First-principles data

compound & symmetry & case & functional & remark & result & lab value \\
\hline
NaTlRe2O8 & P-3m1 & - & r2SCAN+rVV10 & - & D$_{calc}$ 5.37 g/cm3; E$_{hull}$ (compound itself excluded from the hull) 38 meV/atom; E$_{coh}$ 5.31 eV/atom & - \\
cubic BeAl$_3$ & Pm$\bar{3}$m & - & DFT (r2SCAN) & - & net magnetic moment μ 0.0 μB per atom & - \\
rhombohedral SrCdSn$_2$O$_6$ & R3 & - & DD-r2SCANH with spin-orbit coupling & - & theoretical band gap E$_g$ 3.9 eV & - \\
monoclinic LiBi$_2$SbO$_6$ & P2$_1$/c & - & DFT (r2SCAN) & - & r2SCAN high-frequency relative permittivity 5.38 & - \\
Cs2SnGeI6 & Cm & - & r2SCAN+rVV10 & - & volume 45 Å³/atom & - \\
rhombohedral Sm$_2$CoAlO$_6$ & R$\bar{3}$ & temperature: 300 & Boltzmann equation in r2SCAN+U & - & average lattice thermal conductivity at room temperature (r2SCAN+U) 4.14 W/m-K; κ$_{lat}$ along the lowest-conductivity axis (T = 300 K, BTE, r²SCAN+U) 3.78 W/m-K; ratio of κ$_{ph}$ along the most conductive direction to that along the least conductive (300 K, Boltzmann equation, r²SCAN+U) 1.29; mode-averaged phonon linewidth normalized by frequency at room temperature in r2SCAN with a Hubbard U correction 3.0 %; wave-like tunneling fraction of the lattice thermal conductivity at room temperature from the Boltzmann transport equation with r2SCAN+U 9 % & - \\
rhombohedral WTeO$_6$ & R$\bar{3}$ & - & DFT (r2SCAN) & - & r2SCAN high-frequency relative permittivity 5.32 & - \\
cubic Sc$_2$RuIn & Fm$\bar{3}$m & - & DFT-PBE & - & D$_{calc}$ 6.58 g/cm3; E$_{hull}$ (compound itself excluded from the hull) 140 meV/atom; E$_{coh}$ 4.76 eV/atom; DOS at E$_F$ 0.57 per eV per atom & - \\
orthorhombic V$_2$O$_5$ & Pmc2$_1$ & - & r2SCAN, of the electrons alone, at long wavelengths & - & refractive index 2.254; optical birefringence 0.458 & V2O5 (Pmmn): refractive index = 2.42 \\
PbHgSe2 & P3m1 & - & hybrid DFT (HSE06) & - & theoretical minimum vertical gap between the valence and conduction bands 1.14 eV & - \\
orthorhombic Na$_2$ZnTe$_2$ & Ibam & - & r2SCAN+rVV10 & - & heat of formation -0.9 eV/atom & - \\
cubic KTl$_3$ & Pm$\bar{3}$m & - & a learned potential, on a structure that the potential relaxed and DFT didn't & - & mean atomic volume of the structure optimised with a machine-learned potential and not with DFT 29.36 Å³/atom; E$_f$ (MLIP energy and geometry, not DFT-relaxed) -0.043 eV/atom; MLIP energy above competing phases (MLIP-relaxed structure, no DFT relaxation) 73 meV/atom & - \\
tetragonal Ti$_2$FeP$_2$ & I$\bar{4}$2d & - & DFT-PBE & - & D$_{calc}$ 4.81 g/cm3; E$_{hull}$ (compound itself excluded from the hull) 201 meV/atom; E$_{coh}$ 5.42 eV/atom; DOS at E$_F$ 0.28 per eV per atom & - \\
tetragonal ordered Cs$_{0.5}$Rb$_{0.5}$N$_3$ & P4/mcc & - & DFT (r2SCAN) & with a line 88% as strong at 124 cm⁻¹ & position of the strongest Raman peak between 120 and 400 cm⁻¹ 153 cm⁻¹ & - \\
hexagonal BaAuSb & P$\bar{6}$m2 & - & r2SCAN+rVV10 & - & net magnetic moment μ 0.0 μB per atom & - \\
cubic LiRhO$_2$ & Fd$\bar{3}$m & - & DFT (r2SCAN) & - & D$_{calc}$ 6.18 g/cm3; E$_{hull}$ (compound itself excluded from the hull) 8 meV/atom; E$_{coh}$ 4.59 eV/atom & - \\
wurtzite ZnS & P63mc & - & DFT (r2SCAN) & - & net magnetic moment μ 0.0 μB per atom & - \\
K3TaO4 & C2/m & - & hybrid DFT (HSE06) & - & theoretical band gap E$_g$ 5.6 eV & - \\
orthorhombic LuHSe$_2$ & Cmc2$_1$ & - & r2SCAN+D3 & - & net magnetic moment μ 0.0 μB per atom & - \\
orthorhombic Ni$_2$SiS$_3$ & Imm2 & - & DFT-PBEsol & - & net magnetic moment μ 0.0 μB per atom & - \\
trigonal CsTlSO$_4$ & P$\bar{3}$m1 & - & r2SCAN+rVV10 & without LO-TO splitting & maximum zone-center phonon frequency (no LO-TO splitting) 1183 cm⁻¹ & - \\
monoclinic KAlF$_4$ & P2$_1$/c & - & r2SCAN, of the electrons alone, at long wavelengths & - & refractive index 1.394; optical birefringence 0.011 & - \\
rock-salt LuSe & Fm-3m & - & DFT (r2SCAN) & - & net magnetic moment μ 0.0 μB per atom & - \\
SbAsO3 & Cc & - & r2SCAN+rVV10 & - & ε(0) 8 & - \\